{"compound": "Cd replacing B next to a vacant N site in a free-standing h-BN monolayer", "method": "HSE06", "remark": "depends on the cell's size; a lower bound, as the guest's own compounds aren't counted; not checked against measurements", "formation energy of the neutral defect (B-rich, Cd from hcp Cd) [eV]": 6.98, "formation energy of the neutral defect (N-rich, Cd from hcp Cd) [eV]": 6.98}
{"compound": "MoS2 (2H, freestanding monolayer, 2% biaxial compression) with Ti in place of one Mo atom", "method": "rev-vdW-DF2", "remark": "a lower bound, as the guest's own compounds aren't counted; not checked against measurements", "formation energy of the neutral defect (Mo-rich, Ti from hcp Ti) [eV]": 0.21, "formation energy of the neutral defect (S-rich, Ti from hcp Ti) [eV]": -2.43}
{"compound": "Sb substituting for S in free-standing monolayer 1T-ZrS2", "method": "HSE06", "remark": "not checked against measurements", "formation energy in the 0 charge state from solid Sb and α-S [eV]": 3.37}
{"compound": "substitutional Mo at the W site in a freestanding 2H-WSe2 monolayer under a tensile biaxial strain of 4%", "method": "HSE06", "remark": "a lower bound, as the guest's own compounds aren't counted; not checked against measurements", "E^f(q = 0) at the W-rich limit, Mo chemical potential set by bulk bcc Mo [eV]": -0.39, "E^f(q = 0) at the Se-rich limit, Mo chemical potential set by bulk bcc Mo [eV]": -2.19}
{"compound": "Ta-for-S substitution in a freestanding 2H-phase WS2 monolayer", "method": "rev-vdW-DF2", "remark": "a lower bound, as the guest's own compounds aren't counted; not checked against measurements", "E^f(q = 0) at the W-rich limit, Ta chemical potential set by bulk bcc Ta [eV]": 4.09, "E^f(q = 0) at the S-rich limit, Ta chemical potential set by bulk bcc Ta [eV]": 5.33}